Simulation summary

## gas-phase reaction MoOCl4 + HOSiH2OSiH2OH → MoO(OSiH2OSiH2OH)Cl3 + HCl, second reactant: a molecular model of a pair of neighbouring silanols; surface modeled: silica
transition-state theory with Eckart tunneling on ωB97M-V//ωB97X-D3(BJ) results
remark: not checked against measurements; a proton relay through the neighboring OH wasn't searched, and can be far lower
log10 P_rxn (per collision, T = 100 °C, high-pressure limit): -7.1
log10 P_rxn (per collision, T = 200 °C, high-pressure limit): -7.0
log10 P_rxn (per collision, T = 300 °C, high-pressure limit): -6.9
log10 P_rxn (per collision, T = 400 °C, high-pressure limit): -6.9

## gas-phase oxidative addition Ru(PhEt) + H2 → RuH2(PhEt), PhEt: ethylbenzene
ωB97X-D3(BJ) (ωB97X-V for some structures) results
molar reaction entropy Δ_rS at T = 298 K and p = 1 bar: -124.3 J/(mol K)
ZPE contribution to the enthalpy of reaction: 18.7 kJ mol⁻¹

## hydroxylated monoclinic ZrO₂ (1̄11) surface with a bridging OH density of 4.5 nm⁻², HfCl4 adsorbed on a full inhibitor layer of trimethoxy(propyl)silane (bound by Si(nPr)(OMe)3 + H* → SiC5H13O2* + CH4O; 2.3 per nm²), less one molecule per cell,, supercell area 1.33 nm², p_gas = 10 Pa
transition-state theory on ωB97M-V//r2SCAN+rVV10 results
remark: not checked against measurements; with estimated vibrations
log10 of the equilibrium fractional coverage of the molecular (non-dissociated) precursor state at 250 °C, ignoring its reactions: 0.0

## an adlayer of chd on Ir(211), 1.82 nm² cell, chd: 1,3-cyclohexadiene
rev-vdW-DF2 results
work function of the adsorbate-covered surface at 0.5 per nm²: 4.92 eV
adsorbate Bader charge, averaged over the adlayer, at 0.5 adsorbates/nm²: -0.01 e
work function of the adsorbate-covered surface at 1.1 per nm²: 4.49 eV
adsorbate Bader charge, averaged over the adlayer, at 1.1 adsorbates/nm²: -0.06 e
work function of the adsorbate-covered surface at 1.6 per nm²: 4.19 eV
adsorbate Bader charge, averaged over the adlayer, at 1.6 adsorbates/nm²: -0.10 e

## tetragonal PtPb₃Bi intermetallic [P4₂/mnm, no. 136], DFT-r2SCAN optimised crystal structure
r2SCAN + spin-orbit coupling results
remark: without dispersion, so weakly bound layers or chains may lie too far apart
ρλ along the a axis at constant λ: 49.1 ×10⁻¹⁶ Ω m²
ρλ along the c axis at constant λ: 14.5 ×10⁻¹⁶ Ω m²
ρλ product (constant mean free path, from the direction-averaged conductivity): 27.4 ×10⁻¹⁶ Ω m²

## unsupported (111) nanosheet comprising 5 cationic layers of orthorhombic Pca21-HfO₂, polar axis along c, under +1.5% biaxial strain, clean surfaces
r2SCAN+rVV10 results
remark: not checked against measurements
average bond length d_avg in cation layer 1 counted from the face on the positive side of the polarization: 2.103 Å
average bond length d_avg in cation layer 2 counted from the face on the positive side of the polarization: 2.128 Å
average bond length d_avg in cation layer 3 counted from the face on the positive side of the polarization: 2.130 Å
average bond length d_avg in cation layer 4 counted from the face on the positive side of the polarization: 2.133 Å
average bond length d_avg in cation layer 5 counted from the face on the positive side of the polarization: 2.116 Å

## ScF3(100) at its fivefold site, ligand transfer F* + Si(CH3)4 → CH3* + SiF(CH3)3, which hands CH3 to a top Sc atom (originally bonded to 5 F), 1.62 nm² cell
transition-state theory on HSE06-D3(BJ)//r2SCAN+rVV10 results
remark: r2SCAN+rVV10 missed its lab check on barriers; the products lie above the transition state
log10 of the surface reaction rate constant in s⁻¹ at 150 °C, from the adsorbed state: -10.6
log10 of the surface reaction rate constant in s⁻¹ at 250 °C, from the adsorbed state: -6.2
log10 of the surface reaction rate constant in s⁻¹ at 350 °C, from the adsorbed state: -3.2

## the gas-phase ion-pair formation e⁻ + MoCl(NMe2) → Mo(NMe2)⁺ + Cl⁻ + e⁻
PBE0-D3(BJ)//ωB97X-D3(BJ) results
remark: not checked against measurements
thermochemical threshold E_th(0 K): 7.13 eV

## non-crystalline In-Zn oxide of metal composition In:Zn = 5:1, In atom (bonded to 6 O; 3.76 Å from the defect) at an O vacancy holding one H (charge +1; as H on metal; the missing O was bonded to 1 In and 2 Zn; nearest metals In at 1.8 Å, Zn at 2.1 Å, Zn at 2.7 Å, In at 3.6 Å and In at 3.6 Å)
LAK on r2SCAN geometries results
remark: such values missed their lab check, which had only other elements; a learned potential made the glass
indium-115 quadrupolar coupling C_Q: -288 MHz

## reactant complex of the gas-phase reaction CoCp(CO) + SiH3NHSiH3 → CoH(N(SiH3)2)Cp(CO), triplet; second reactant: a molecular model of an imide bridge; surface modeled: silicon nitride
ωB97X-D3(BJ) results
N_α − N_β on the first reactant fragment: 1.90

## reaction MoH2Cp2(g) + 2 SiH3CH3(g) → MoSi2(s) + 6 C2H2(g) + 6 H2(g)
ωB97M-V with measured sublimation enthalpies and rev-vdW-DF2's formation energy of the solid results
remark: this method missed its lab check
reaction enthalpy ΔH at T = 298 K: 11.17 eV

## reaction Ru(PhEt)(chd)* → Ru(chd)* + PhEt* on Ru(0001) precovered with 10.1 H per nm², 1.59 nm² cell, PhEt: ethylbenzene, chd: 1,3-cyclohexadiene
harmonic transition-state theory on r2SCAN+rVV10//rev-vdW-DF2 results
remark: the same calculation in rev-vdW-DF2 missed its lab check on clean surfaces' barriers; the search may have missed a lower arrangement of the layer; the path may rise further; only an estimate, as no saddle converged; may be too fast, as any rise to the separated fragments isn't counted
log10 of the forward rate constant in s⁻¹ at 200 °C: -2.4
log10 of the forward rate constant in s⁻¹ at 300 °C: 0.2
log10 of the forward rate constant in s⁻¹ at 400 °C: 2.0